Compound; Symmetry; Case; Method; Remark; Result
Zr-Ti-Co-Bi compound ZrTiCo2Bi2; P-4m2, no. 115; -; BLYP; doubtful; static relative permittivity 37.9
In3PAsSb; Cm, no. 8; -; GGA-PBEsol; -; "shortest Sb–neighbor distance in the first coordination shell 2.771 Å; maximum first-shell Sb–neighbour separation r_max 2.804 Å"
Mo4S2SeTe5; Pm, no. 6; -; rev-vdW-DF2; doubtful; effective mass of electrons 0.60 m_0
niobium tantalum molybdenum sulfide (NbTa2MoS8); P-6m2, no. 187; -; PBE+D3(BJ); -; average volume per atom 18.5 A^3/atom
In2Al2P3Sb; Pm, no. 6; -; DFT-LDA; -; "GH 33.76 GPa; modulus of elasticity (Hill average) 86.81 GPa; Poisson's ratio (Voigt–Reuss–Hill average) 0.286; empirically estimated Vickers hardness 5.098 GPa; polycrystalline longitudinal sound velocity 5.144 km s⁻¹; transverse acoustic velocity vT in polycrystalline form 2.818 km s⁻¹"
scandium aluminum antimonide (ScAlSb2); R3m, no. 160; -; GGA-PBEsol; doubtful: it includes the strain energy of another functional's geometry; enthalpy of formation -0.20 eV atom⁻¹
ilmenite-type ZnSnO3; R-3, no. 148; +1.5% biaxial strain in the (0001) plane; GGA-PBE; -; "ΔE vs. the undeformed cell 5.244 meV per atom; average of the two in-plane principal stresses (tension taken as positive) 4.581 GPa"
Na4Mg2SeS3; Pmm2, no. 25; -; r²SCAN; -; "ρ_calc 2.071 g/cm^3; avg. NN distance rNN 2.643 Å"